{"compound": "1T-NbSe₂", "space_group": "P3̄m1, #164", "system": "-1.5% equibiaxial strain in (0001)", "method": "optB88-vdW", "mean density of states in a window of roughly ±0.2 eV centred on EF [states/eV per atom]": 0.604, "mean Fermi speed [10⁵ m/s]": 4.576, "ΔE vs. the undeformed cell [meV atom⁻¹]": 4.432, "average in-plane normal stress (+ tensile, − compressive) [GPa]": -2.294}
{"compound": "W₇Mo", "space_group": "C2/m, #12", "system": "+1.6% uniaxial deformation along [010]", "method": "GFN1-xTB (tight binding)", "V/N [Å³ per atom]": 17.3}
{"compound": "RuNi₂Cu", "space_group": "R3m, #160", "method": "r²SCAN+rVV10", "remark": "doubtful: it includes the strain energy of another functional's geometry", "E_f [eV atom⁻¹]": 0.17}
{"compound": "FeCo₂Pd", "space_group": "C2/m, #12", "method": "EAM (force field)", "B0 [GPa]": 182}
{"compound": "GeSb2Te4", "system": "sheet", "method": "DFT (PBE)", "average nearest-neighbour interatomic distance [Å]": 3.007, "distance between the outermost atomic planes [Å]": 10.88, "a-axis lattice constant [Å]": 4.292, "average of the 6 shortest interatomic distances from the Ge site [Å]": 3.008}
{"compound": "SnPbSTe", "space_group": "R3m, #160", "method": "DFT (PBE)", "remark": "doubtful: it includes the strain energy of another functional's geometry", "E_f [eV atom⁻¹]": -0.37}
{"compound": "ZrTa₃Si₂", "space_group": "Pmc2₁, #26", "system": "+3% equibiaxial strain in (001), other strain components zero", "method": "r2SCAN meta-GGA", "mean density of states in a window of roughly ±0.4 eV centred on EF [states/eV per atom]": 0.566}
{"compound": "SiTe₂", "system": "2D sheet", "method": "MACE-MPA-0 (machine-learned potential)", "softest optical mode frequency at q = 0 (negative if unstable) [cm^-1]": 81.69}
{"compound": "bütschliite K₂CaC₂O₆", "method": "mBJ", "remark": "doubtful", "hole conductivity effective mass (directional harmonic mean) [m_e]": 3.106}
{"compound": "Mo₂S₃Se", "system": "2D sheet, +1.2% equibiaxial in-plane strain", "method": "HSE06@PBE", "theoretical electronic band gap [eV]": 1.84}
{"compound": "Sn₅Ge₃", "space_group": "Cm, #8", "method": "rSCAN", "mean density of states in a window of roughly ±0.2 eV centred on EF [states/eV per atom]": 0.035}
{"compound": "Pb2ZrSnO6", "space_group": "P4mm", "system": "-0.75% biaxial strain in the (100) plane", "method": "DFT (PBEsol)", "theoretical electronic band gap [eV]": 2.30}
{"compound": "K₃P", "space_group": "P6₃/mmc, #194", "method": "PET-OMAD-S+D3(BJ) (machine-learned potential)", "elastic constant C44 [GPa]": 6.40, "VRH Poisson's ratio": 0.272, "polycrystalline longitudinal elastic wave velocity vl [km s⁻¹]": 3.898, "transverse sound velocity vt of the polycrystalline aggregate [km s⁻¹]": 2.183, "Debye characteristic temperature from elastic data [K]": 229.0}
{"compound": "Ge₂Sb₂Te₅", "space_group": "Cm, #8", "system": "+3.6% equibiaxial strain in (100)", "method": "PET-OMAD-S (machine-learned potential)", "ΔE vs. the undeformed cell [meV atom⁻¹]": 19.77, "average in-plane normal stress (+ tensile, − compressive) [GPa]": 2.670}
{"compound": "ScAl₃C₃", "space_group": "P6₃/mmc, #194", "system": "+1% uniaxial deformation along [0001], cell otherwise fixed", "method": "r2SCAN meta-GGA", "softest optical mode frequency at q = 0 (negative if unstable) [cm^-1]": 62.92}
{"compound": "RbNiCl₃", "space_group": "P6₃/mmc, #194", "system": "-2.25% equibiaxial strain in (0001)", "method": "rev-vdW-DF2+U", "net spin moment [Bohr magnetons per atom]": 0.40}
{"compound": "HgZnSTe", "space_group": "R3m, #160", "system": "+1.5% uniaxial deformation along [112̄0]", "method": "DFT (PBE)", "theoretical electronic band gap [eV]": 0.00}
{"compound": "Al4SeS3", "space_group": "P3m1", "method": "PET-OMAD-S+D3(BJ) (machine-learned potential)", "remark": "without LO-TO splitting", "highest-frequency Γ mode without LO–TO splitting [cm^-1]": 492}
{"compound": "Ga4TeSe2S", "space_group": "P3m1", "method": "r²SCAN+D3(BJ)", "theoretical electronic band gap [eV]": 1.07}
{"compound": "InScZnO₄", "space_group": "R3m, #160", "system": "-1.6% equibiaxial strain in (112̄0)", "method": "DFT (PBE)", "average electron effective mass [m_e]": 0.27}
{"compound": "SrBi₂Mn₂O₈", "space_group": "R3̄, #148", "method": "PBE+U", "V/N [Å³ per atom]": 17.8}
{"compound": "Mg₄HfSiO₈", "space_group": "C2/m, #12", "method": "DFT (PBEsol)", "theoretical electronic band gap [eV]": 3.36}
{"compound": "tetragonal WB", "system": "-3% uniaxial deformation along [001]", "method": "PET-OMAD-S (machine-learned potential)", "ΔE vs. the undeformed cell [meV atom⁻¹]": 12.15, "uniaxial normal stress (compression negative) [GPa]": -13.02}
{"compound": "Ti₃VB₄", "space_group": "Pm, #6", "method": "DFT (PBE)", "softest optical mode frequency at q = 0 (negative if unstable) [cm^-1]": 254.3}
{"compound": "cubic BaMoO₃", "method": "r2SCAN meta-GGA", "remark": "without LO-TO splitting", "highest-frequency Γ mode without LO–TO splitting [cm^-1]": 536}
{"compound": "SnGe₇", "space_group": "I4̄2m, #121", "method": "MACE-MPA-0 (machine-learned potential)", "E_f [eV atom⁻¹]": 0.02}
{"compound": "InNbO₄", "space_group": "Cmmm, #65", "system": "+2% equibiaxial strain in (001), other strain components zero", "method": "HSE06@PBE", "theoretical electronic band gap [eV]": 3.89}
{"compound": "PdNi", "space_group": "Fd-3m", "method": "r2SCAN meta-GGA", "net spin moment [Bohr magnetons per atom]": 0.58}
{"compound": "NbO₂", "space_group": "I4₁/amd, #141", "system": "+0.5% uniaxial deformation along [110]", "method": "r2SCAN meta-GGA", "mean density of states in a window of roughly ±0.2 eV centred on EF [states/eV per atom]": 0.240, "ΔE vs. the undeformed cell [meV atom⁻¹]": 0.212, "uniaxial normal stress (compression negative) [GPa]": 1.234}
{"compound": "NbV₂Si₆", "space_group": "C222, #21", "method": "TPSS", "remark": "doubtful: it includes the strain energy of another functional's geometry", "E_f [eV atom⁻¹]": -0.55}
{"compound": "ZrPtS₄", "space_group": "C2/m, #12", "system": "-1.5% equibiaxial strain in (100)", "method": "HSE06@PBE", "theoretical lowest direct band-gap energy E_dir [eV]": 1.460}
{"compound": "L12 MnNi3", "space_group": "Pm-3m", "system": "+1% biaxial strain in the (111) plane, other dimensions held", "method": "PET-OMat-S (machine-learned potential)", "ΔE vs. the undeformed cell [meV atom⁻¹]": 2.934, "average in-plane normal stress (+ tensile, − compressive) [GPa]": 4.059}